Computed values

PBE predicts that normal spinel Li₂ZnCl₄ has a net magnetic moment of 0.0 μB per atom.

HSE06 gives RbPbF₃ in #148 a formation energy of -2.6 eV per atom.

r2SCAN+rVV10 predicts that HfTiN2Cl2 in P21/m has a density of 5.01 g/cm³, an energy above competing phases of 34 meV/atom and a cohesive energy of 5.97 eV/atom.

r2SCAN predicts that TcCuAl2 in Fm-3m has a net magnetic moment of 0.0 μB per atom.

an optimally tuned hybrid with spin-orbit coupling predicts that Cs₃Au₂N₃ in #12 has a calculated band gap of 2.5 eV.

r2SCAN+rVV10 gives CsRu₂P₂ in #139 a volume of 22 Å³ per atom.

r2SCAN predicts that NaMn₂P₂ in #139 has a net magnetic moment of 0.0 μB per atom.

r2SCAN predicts that Ho₅Th₃S₆ in #166 has a density of 8.46 g/cm³, an energy above competing phases of 144 meV/atom and a states at Fermi level of 0.71 per eV per atom.

PBE predicts that LaZn3P3 in P63/mmc has a formation energy of -0.6 eV per atom.

r2SCAN predicts that K₂Cu₂TiSe₄ in #132 has a net magnetic moment of 0.0 μB per atom.

r2SCAN gives NiAlGe in #216 a calculated band gap of 0.0 eV.

r2SCAN gives Li₂CoH₇ in #44 a formation energy of -0.2 eV per atom.